With r2SCAN with HSE06 band edges, we obtain for Gd3Si5 on In2AsP(110) (remark: this method failed a lab check: a barrier's change between two contacts on one III–V crystal; this method failed a lab check: a barrier's change between two nitrides or other such compounds on Si or Ge; 4f levels left out) a Schottky barrier height for electrons of -0.0925 eV and a Schottky barrier height for holes of 0.843 eV. With r2SCAN with HSE06 band edges, we obtain for the interface between Ir and AlAs (110) (remark: this method failed a lab check: a barrier's change between two contacts on one III–V crystal; this method failed a lab check: a barrier's change between two nitrides or other such compounds on Si or Ge) a Schottky barrier height for electrons of 1.00 eV and a Schottky barrier height for holes of 0.991 eV. Calculations on monolayer GaTe on Ir(110) with r2SCAN+rVV10 with HSE06 band edges (remark: this method failed a lab check: a barrier's change between two contacts, against spectra) yield a Schottky barrier height for electrons of 0.872 eV and a Schottky barrier height for holes of 1.25 eV. Calculations on P6/mmm YSi2(10-10) on Fm-3m CaS(100) with r2SCAN+rVV10 with HSE06 band edges (remark: this method failed a lab check: a barrier's change between two metals on one substrate) yield a Schottky barrier height for electrons of 0.928 eV and a Schottky barrier height for holes of 2.47 eV. With r2SCAN+rVV10 with HSE06 band edges, we obtain for monolayer antimonene on Nb2CS2 (remark: this method failed a lab check: a barrier's change between two contacts, against spectra) a Schottky barrier height for electrons of 1.60 eV and a Schottky barrier height for holes of -0.128 eV. With r2SCAN+rVV10 with HSE06 band edges, we obtain for GeO$_2$ (100) [P4$_2$/mnm] covered by NbPd$_3$ (001) [I4/mmm], fit 2 (remark: this method failed a lab check: a barrier's change between two metals on one substrate) a Schottky barrier height for electrons of -0.0736 eV and a Schottky barrier height for holes of 3.82 eV. Calculations on Fm-3m NbC(100) on Fm-3m CaO(100) with r2SCAN+rVV10 with HSE06 band edges (remark: this method failed a lab check: a barrier's change between two metals on one substrate) yield a Schottky barrier height for electrons of 1.75 eV and a Schottky barrier height for holes of 3.57 eV. Calculations on AlN (11$\bar{2}$0) [P6$_3$mc] covered by Cu$_3$Al (001) [Pmmn], fit 2 with r2SCAN+rVV10 with HSE06 band edges (remark: this method failed a lab check: a barrier's change between two metals on one substrate) yield a Schottky barrier height for electrons of 3.05 eV and a Schottky barrier height for holes of 2.60 eV. Calculations on VN on BeTe(001) with r2SCAN with HSE06 band edges (remark: this method failed a lab check: a barrier's change between two contacts on one III–V crystal; this method failed a lab check: a barrier's change between two nitrides or other such compounds on Si or Ge) yield a Schottky barrier height for electrons of 2.02 eV and a Schottky barrier height for holes of 0.392 eV. With r2SCAN+rVV10 with HSE06 band edges, we obtain for ZnAl$_2$O$_4$ (110) [Fd$\bar{3}$m] covered by Co$_2$MnSi (110) [Fm$\bar{3}$m] (remark: this method failed a lab check: a barrier's change between two metals on one substrate) a Schottky barrier height for electrons of 2.15 eV and a Schottky barrier height for holes of 3.89 eV. With r2SCAN with HSE06 band edges, we obtain for Al on CdSe(10-10) (remark: this method failed a lab check: a barrier's change between two contacts on one III–V crystal; this method failed a lab check: a barrier's change between two nitrides or other such compounds on Si or Ge) a Schottky barrier height for electrons of -0.262 eV and a Schottky barrier height for holes of 1.68 eV. Experiment gives Al on CdSe a Schottky barrier for electrons of 0.98 eV (evaporated film, capacitance measurements). Calculations on ScF$_3$ (100) [Pm$\bar{3}$m] covered by Pt (100) [Fm$\bar{3}$m] with r2SCAN+rVV10 with HSE06 band edges (remark: this method failed a lab check: a barrier's change between two metals on one substrate) yield a Schottky barrier height for electrons of 2.59 eV and a Schottky barrier height for holes of 6.20 eV. With r2SCAN+rVV10 with HSE06 band edges, we obtain for the Pt (001)–BaO (001) (rock salt structure) interface a Schottky barrier height for electrons of 1.43 eV. With r2SCAN+rVV10 with HSE06 band edges, we obtain for the NbS$_2$/monolayer GeS junction (remark: this method failed a lab check: a barrier's change between two contacts, against spectra) a Schottky barrier height for electrons of 2.18 eV and a Schottky barrier height for holes of 0.223 eV. Calculations on AlN (10$\bar{1}$0) [P6$_3$mc] covered by NbAs (101) [I4$_1$md] with r2SCAN+rVV10 with HSE06 band edges (remark: this method failed a lab check: a barrier's change between two metals on one substrate) yield a Schottky barrier height for electrons of 2.62 eV and a Schottky barrier height for holes of 3.02 eV. Calculations on IrSi on Si(001) with r2SCAN with HSE06 band edges yield a Schottky barrier height for electrons of 0.646 eV and a Schottky barrier height for holes of 0.473 eV. In the lab, IrSi on Si shows a Schottky barrier for electrons of 0.93 eV ((100) face, n-type) and a Schottky barrier for holes of 0.13 eV (p-type). Calculations on amorphous Al0.5Ba0.5O1.07N0.12 on GaN with r2SCAN with hybrid band edges (remark: a learned potential made the glass; this method failed a lab check: barrier for electrons) yield an electron injection barrier of 1.57 eV. With r2SCAN with hybrid band edges, we obtain for the interface between amorphous AlPO$_4$ and 4H-SiC (remark: a learned potential made the glass; this method failed a lab check: barrier for electrons) an electron injection barrier of 3.42 eV. Calculations on Fd-3m TiW(100) [bcc (100)] on Fm-3m CaS(100) with r2SCAN+rVV10 with HSE06 band edges (remark: this method failed a lab check: a barrier's change between two metals on one substrate) yield a Schottky barrier height for electrons of 0.290 eV and a Schottky barrier height for holes of 3.11 eV. With r2SCAN+rVV10 with HSE06 band edges, we obtain for an orthorhombic YSi(001)/tetragonal Cu2ZnGeS4(001) Schottky contact (remark: this method failed a lab check: a barrier's change between two metals on one substrate) a Schottky barrier height for electrons of 0.663 eV and a Schottky barrier height for holes of 0.998 eV. With r2SCAN+rVV10 with HSE06 band edges, we obtain for GaSb (111)B [F$\bar{4}$3m] covered by YCu$_5$ (0001) [P6/mmm], fit 2 (remark: this method failed a lab check: a barrier's change between two metals on one substrate) a Schottky barrier height for electrons of 0.639 eV and a Schottky barrier height for holes of -0.0243 eV. Calculations on ZnSb$_2$O$_6$ (100) [P4$_2$/mnm] covered by RhSi (100) [P2$_1$3] with r2SCAN+rVV10 with HSE06 band edges (remark: this method failed a lab check: a barrier's change between two metals on one substrate) yield a Schottky barrier height for electrons of -0.0459 eV and a Schottky barrier height for holes of 2.86 eV. With r2SCAN+rVV10 with HSE06 band edges, we obtain for HfO$_2$ (111) [Fm$\bar{3}$m] covered by TaN (100) [Fm$\bar{3}$m] (remark: this method failed a lab check: a barrier's change between two metals on one substrate) a Schottky barrier height for electrons of 1.43 eV and a Schottky barrier height for holes of 4.01 eV. With r2SCAN+rVV10 with HSE06 band edges, we obtain for MgI$_2$ (0001) [P$\bar{3}$m1] covered by TaS$_2$ (0001) [P6$_3$/mmc] (remark: this method failed a lab check: a barrier's change between two metals on one substrate) a Schottky barrier height for electrons of 3.23 eV and a Schottky barrier height for holes of 0.909 eV. With r2SCAN+rVV10 with HSE06 band edges, we obtain for Fm-3m Ir2P(100) on Fm-3m MgO(100), fit 2 (remark: this method failed a lab check: a barrier's change between two metals on one substrate) a Schottky barrier height for electrons of 3.02 eV and a Schottky barrier height for holes of 3.67 eV. With r2SCAN+rVV10 with HSE06 band edges, we obtain for I4/mmm WSi2(110) on Fd-3m Ge(111) (remark: this method failed a lab check: a barrier's change between two metals on one substrate) a Schottky barrier height for electrons of 0.807 eV and a Schottky barrier height for holes of -0.136 eV. With r2SCAN+rVV10 with HSE06 band edges, we obtain for the Cr (110)–La-terminated La$_2$SiO$_5$ (010) (X1 oxyorthosilicate structure) interface a Schottky barrier height for electrons of 2.05 eV. With r2SCAN with HSE06 band edges, we obtain for the interface between Zr$_5$Ge$_3$ and SiGe (001) a Schottky barrier height for electrons of 0.467 eV and a Schottky barrier height for holes of 0.568 eV. With r2SCAN+rVV10 with HSE06 band edges, we obtain for MgI$_2$ (0001) [P$\bar{3}$m1] covered by TaO$_2$ (100) [P4$_2$/mnm], fit 2 (remark: this method failed a lab check: a barrier's change between two metals on one substrate) a Schottky barrier height for electrons of 2.30 eV and a Schottky barrier height for holes of 1.84 eV. Calculations on SrTiO$_3$ (100) [Pm$\bar{3}$m] covered by Co$_2$FeAl (100) [Fm$\bar{3}$m], fit 2 with r2SCAN+rVV10 with HSE06 band edges (remark: this method failed a lab check: a barrier's change between two metals on one substrate) yield a Schottky barrier height for electrons of 0.648 eV and a Schottky barrier height for holes of 2.69 eV. Calculations on P42/mnm TaO2(100) on P63/mmc WS2(0001) with r2SCAN+rVV10 with HSE06 band edges (remark: this method failed a lab check: a barrier's change between two metals on one substrate) yield a Schottky barrier height for electrons of 0.534 eV and a Schottky barrier height for holes of 0.970 eV. With r2SCAN+rVV10 with HSE06 band edges, we obtain for the Ir (001)–BeO (10$\bar{1}$0) (wurtzite structure) interface a Schottky barrier height for electrons of 5.85 eV.